Calculated properties

Q: What does DFT-r2SCAN give for Gd<sub>2</sub>S<sub>3</sub> (gadolinium sulfide) in Pnma?
A: The maximum local spin moment is 6.766 Bohr magnetons.

Q: What does DFT-HSE06 give for a (100) slab of PuOF in P4/nmm (5.9 Å slab)?
A: The maximum local spin moment is 4.335 Bohr magnetons.

Q: What does DFT-PBEsol give for a (11-20) slab of Rb<sub>2</sub>NaMnH<sub>6</sub> (rubidium sodium manganese hydride) in P-3m1 (5.9 Å slab) (remark: doubtful: two programs disagree under PBEsol)?
A: The maximum local spin moment is 1.669 Bohr magnetons.

Q: What does optPBE-vdW give for HCoOCl in P6<sub>3</sub>mc?
A: The maximum local spin moment is 2.564 Bohr magnetons.

Task: estimate the DFT-r2SCAN result for C incorporated on the P sublattice in KPbP (potassium lead phosphide) in P6<sub>3</sub>mc (x_C = 12.5%) (remark: doubtful).
Answer: maximum local spin moment 0.527 Bohr magnetons

Task: estimate the r2SCAN+rVV10 result for MgVO<sub>3</sub> (magnesium vanadium oxide) in Cmcm.
Answer: maximum local spin moment 0.787 Bohr magnetons

Q: What does PBEsol+SOC give for the (100) surface of tetragonal CeCo2Ge2 in I4/mmm (4.0 Å thin film)?
A: The maximum local spin moment is 0.000 Bohr magnetons.

Task: estimate the DFT-HSE06 result for a neutral vacant Mn site (site 1 of 2) in intermetallic SrMnBi<sub>2</sub> in C2 (32-atom simulation cell).
Answer: maximum local spin moment 4.246 Bohr magnetons